Calculated properties

At the DFT (r2SCAN) level, the complex formed by a Mg substitutional on Si and a vacancy on the O sublattice in α-quartz silica (space group P3221) (charge-state-specific ground-state geometry) (remark: the supercell may bias an open shell's anisotropy; not checked against measurements) shows a lowest principal value of the defect elastic dipole, q = -1, Fermi energy at the valence-band maximum (expansion positive) of -0.5 eV, a second-largest principal value of the elastic dipole tensor P_ij at q = -1 with the Fermi level at the valence band edge (positive sign for expansion) of 3.2 eV and a largest principal elastic dipole component, q = -1, Fermi level referenced to and set at the VBM (positive sign for lattice dilation) of 8.2 eV.
According to DFT (r2SCAN), an O atom (bonded to 1 In, 1 Ga and 2 Zn; 2.82 Å from the defect) at an O vacancy (charge 0; the missing O was bonded to 2 In and 2 Zn; nearest metals Zn at 1.5 Å, Zn at 1.9 Å, In at 1.9 Å, In at 2.4 Å and Ga at 3.5 Å) in amorphous InGaZnO4 (cooled at 270 K/ps) (remark: such values missed their lab check; a learned potential made the glass) has a ¹⁷O C_Q of 3.39 MHz and a quadrupole asymmetry parameter η of 0.24.
According to transition-state theory on optB88-vdW//r2SCAN+rVV10, MoCl5 adsorbed on a full inhibitor layer of butanethiol (bound by BuSH → C4H9S* + H*; 0.8 per nm²) on bare amorphous HfO2 (1.19 nm² cell) (remark: not checked against measurements; one patch of a glass that a learned potential made; with estimated vibrations) has an activation energy of non-dissociative desorption at 400 °C (Arrhenius) of 2.41 eV, a log10 of the rate coefficient for molecular desorption in s⁻¹ at 250 °C of -6.4, a log10 of the rate coefficient for molecular desorption in s⁻¹ at 400 °C of -1.2 and a log10 of the rate coefficient for molecular desorption in s⁻¹ at 550 °C of 2.0.
According to HSE06 on r2SCAN geometries, an O atom (neighbours Ga at 1.83 Å (which has 4 O), Ga at 2.05 Å (6 O), Ga at 2.08 Å (4 O), Ga at 2.14 Å (5 O); 2.99 Å from the defect) at an O vacancy (charge +1; the missing O was bonded to 3 Ga; nearest metals Ga at 1.9 Å, Ga at 2.3 Å, Ga at 2.9 Å, Ga at 3.2 Å and Ga at 3.5 Å) in amorphous Ga2O3 (remark: not checked against measurements; a learned potential made the glass; this form is never the stable one in HSE06) has an oxygen-17 isotropic hyperfine coupling (HFC) of -58.5 MHz, a ¹⁷O hyperfine principal value (smallest in magnitude) of -50.1 MHz, an oxygen-17 principal hyperfine parameter A of intermediate magnitude of -50.1 MHz and a principal value of A(¹⁷O) with the largest magnitude of -75.4 MHz.